First-principles data

quartz (SiO2) [P3221], S_O-H_i complex, charge +1, C1 symmetry, local vibrational mode: the highest of 2, mainly a stretch of S-H; RPBE at r2SCAN's lattice (remark: rough, as the stretch pulls hard on its neighbours); vibrational frequency in the harmonic approximation 2370 cm^-1